DFT results

AuCoPSr (P4/nmm, No. 129) by r2SCAN => maximum spin moment within an atomic sphere 0.66 Bohr magnetons